Simulation summary

| formula | system | method | remark | E_rxn (product minus isolated reactants) [eV] |
|---|---|---|---|---|
| Si(100)-(2×1), with one F on each dimer atom | etch step (*Si)2(*SiF)SiF + F2(g) → (*Si)(*SiF)SiF2 + *SiF (F2 breaking the Si-Si back bond; biaxially strained by -2%), 1.14 nm² cell | rev-vdW-DF2//r2SCAN+rVV10 | not checked against measurements | -6.68 |